Calculated properties

MnAlB in C2/m
functional: HISS
theoretical band gap: 0.96 eV